r²SCAN run on Ga-Zn-O in the amorphous phase (Ga:Zn at. ratio 1:1), Ga atom (bonded to 4 O at 1.81 to 1.93 Å), quenched structure 7, no defects (remark: such values missed their lab check; a learned potential made the glass) finished: nuclear quadrupole coupling constant C_Q of ⁷¹Ga = 17.3 MHz, EFG asymmetry parameter η = 0.30
DD-RSH-CAM run on cubic ordered Ga0.75Al0.25P (P-43m, no. 215), Na_i, atomically ordered alloy finished: nearest-neighbour distance d_NN of Na (neighbour: Ga), charge +1 = 2.56 Å
r²SCAN-D4/SMD//B3LYP-D4 run on the aqueous reaction H2O2 + Si(OH)3(Si(OH)3) → H2O + Si(OH)3(OSi(OH)3), undissociated molecules at 1 mol/L in pure water, no explicit solvent (remark: checked against only a few measurements) finished: ΔG_rxn at 25 °C = -581.9 kJ mol⁻¹
PBEsol ΔSCF on r²SCAN geometries run on 2H-molybdenum disulphide, Nb_Mo, 2H polytype, at the measured lattice, charge -1, atom: S with 2 Mo at 2.41 Å and 1 Nb at 2.44 Å, 2.4 Å from the defect (remark: such values missed their lab check, which had only other elements) finished: S 2p XPS chemical shift relative to the defect-free host = -0.64 eV
rev-vdW-DF2 run on CHCHCHCHC surface species on a Mo5Si3(110) slab with silicon termination (remark: this method missed its lab check) finished: E_f (vs. CH4(g), H2(g)) = 5.42 eV
LAK on r²SCAN geometries run on amorphous In-Zn oxide (In:Zn = 5:1), In atom (bonded to 5 O; 3.67 Å from the defect) at an O vacancy (charge +2; the missing O was bonded to 1 In and 2 Zn; nearest metals Zn at 2.0 Å, Zn at 2.1 Å, In at 2.3 Å, Zn at 3.2 Å and In at 3.6 Å) (remark: such values missed their lab check, which had only other elements; a learned potential made the glass) finished: ¹¹⁵In NMR quadrupolar coupling parameter C_Q = 366 MHz
rev-vdW-DF2 run on pristine GaAs(110), band of the rock of CH3 bonded to Si (mixed with the antisymmetric Si-C stretch of CH3 bonded to Si; the 2nd highest in wavenumber of 3 such; 2 modes per cell) at the reacting site after the step SiMe3(NMe2) → SiMe3* + NMe2*, simulation cell of 1.4 nm² (remark: the product may have lower forms) finished: intensity-weighted mean harmonic frequency = 734 cm-1
r²SCAN run on an extra Tl atom in amorphous Al2O3, charge 0, mean over cells' lowest sites (remark: this method missed its lab check; a learned potential made the glass; charge or spin leaves the guest in some cells) finished: nearest-neighbor distance of Tl = 2.50 Å
LAK on r²SCAN geometries run on In2O3 in the amorphous phase, In atom (with a share of the trapped electrons; neighbours O at 2.09, 2.12, 2.27 and 2.38 Å; nearest metal In at 3.05 Å; 1.94 Å from the defect) at an O vacancy holding one H (charge -1; as H on metal; the missing O was bonded to 4 In; nearest metals In at 1.9 Å, In at 2.2 Å, In at 2.4 Å, In at 2.4 Å and In at 3.4 Å) (remark: such values missed their lab check, which had only other elements; a learned potential made the glass; it may ionize in a larger cell; metals trap two of the electrons, and in HSE06 such forms are almost never as stable as charge +1; includes a lasting rearrangement of the glass; the sign means little, as η is near 1) finished: ¹¹⁵In NMR quadrupolar coupling parameter C_Q = -178 MHz, EFG asymmetry parameter η = 0.95
r²SCAN-D4//ωB97X-D3(BJ) run on the gas-phase dissociative ionization e⁻ + GaCl2(iPr-amd) → GaCl2 + iPr-amd⁺ (rearranged) + 2 e⁻, iPr-amd: N,N'-diisopropylacetamidinato (remark: not checked against measurements) finished: thermodynamic threshold (T = 0 K) = 9.75 eV
HSE06 ΔSCF on r²SCAN geometries run on amorphous In-Ga-Zn oxide (In:Ga:Zn = 1:2:1), Ga atom (neighbours O at 1.84, 1.85, 1.87 and 1.90 Å; nearest metal Ga at 2.80 Å; 1.93 Å from the defect) at an O vacancy (charge +2; the missing O was bonded to 2 Ga and 1 Zn; nearest metals Ga at 1.9 Å, Zn at 2.3 Å, Ga at 2.6 Å, Zn at 3.2 Å and Zn at 3.2 Å) (remark: not checked against measurements; a learned potential made the glass; without the cell's charged background, about 0.2 eV higher per unit of positive charge) finished: core-electron binding energy shift ΔCEBE of Ga 2p from the Ga mean in the defect-free film = 0.89 eV
transition-state theory on HSE06-D3(BJ)//r²SCAN+rVV10 with a CCSD(T) cluster correction run on low-cristobalite SiO2(101) carrying 4.9 single silanol (≡Si–OH) sites per nm², etch step (*O)3Si(CH3) + OH(g) → (*O)3Si(CH2•) + H2O(g) (OH• taking H), in-plane cell area of 1.63 nm² (remark: this method missed its lab check on barriers; a barrierless path may exist; semilocal DFT tends to lower or remove radicals' barriers) finished: log10 of the reaction rate per free site in s⁻¹ from the gas phase at 1 Torr and 250 °C = 4.9, log10 of the reaction rate per free site in s⁻¹ from the gas phase at 1 Torr and 600 °C = 4.0, log base 10 of the per-second reaction rate constant of the adsorbed species at 25 °C = 10.2, log base 10 of the per-second reaction rate constant of the adsorbed species at 250 °C = 11.0, log base 10 of the per-second reaction rate constant of the adsorbed species at 600 °C = 11.5